(101)-oriented α-cristobalite SiO2 with a single-silanol surface concentration of 4.9 × 10¹⁴ cm⁻², surface O atom (bonded to Si, and to V of the adsorbate; 0.4 Å below the adsorbate-free surface's top heavy atom) beside the adsorbed product of the step O-VO(OiPr)2* + H → O-VO(OiPr)(OCMe2)* + H2 (earlier: VO(OiPr)3 binds at O-H and loses OiPr as iPrOH), coverage 0.61 × 10¹⁴ cm⁻² by PBEsol ΔSCF on r2SCAN+rVV10 geometries (remark: its lab check passed, but had no case like this; the product may have lower forms) => O 1s core ionization energy (relative to the vacuum level of the surface with no adsorbate, calibrated using one experimental peak) 536.11 eV, ΔBE(O 1s) vs. the substrate peak -1.83 eV
hydroxylated monoclinic HfO2(-111), with 2.3 terminal OH and 2.3 bridging OH per nm², surface O atom (bonded to 2 Hf, and to Al of the adsorbate; 0.7 Å below the adsorbate-free surface's top heavy atom) beside the adsorbed product of the step O-H* + O-AlMe(OiPr)* → (O)2Al(OiPr)* + CH4 (earlier: AlMe2(OiPr) monomer binds at O-H and loses Me as CH4), coverage 0.76 per nm² by HSE06 ΔSCF on r2SCAN+rVV10 geometries (remark: its lab check passed, but had no case like this; the product may have lower forms) => O 1s core ionization energy (relative to the vacuum level of the surface with no adsorbate, calibrated using one experimental peak) 535.10 eV, ΔBE(O 1s) vs. the substrate peak -0.10 eV